Simulation summary

Calculations on the surface reaction CH3C(C)CHC_ads → CH2C(C)CHC_ads + H_ads on single-crystal Ru(0001) with harmonic transition-state theory on rev-vdW-DF2 (remark: this method missed its lab check on barriers) yield a log10(k_f/s⁻¹) at 200 °C of 6.0, a log10(k_f/s⁻¹) at 300 °C of 7.2, a log10(k_f/s⁻¹) at 400 °C of 8.0 and a log10 of the reverse rate constant in s⁻¹ at 300 °C, per site at unit coverages of 5.9. Calculations on the surface reaction H2O_ads → OH_ads + H_ads on single-crystal Mo(321) with harmonic transition-state theory on optB88-vdW//rev-vdW-DF2 (remark: the same calculation in rev-vdW-DF2 missed its lab check on barriers) yield a log10(k_f/s⁻¹) at 200 °C of 10.2, a log10(k_f/s⁻¹) at 300 °C of 10.5, a log10(k_f/s⁻¹) at 400 °C of 10.8, a log10 of the reverse rate constant in s⁻¹ at 300 °C, per site at unit coverages of -5.1 and a reactive sticking coefficient at 300 °C (log10) of 0.0.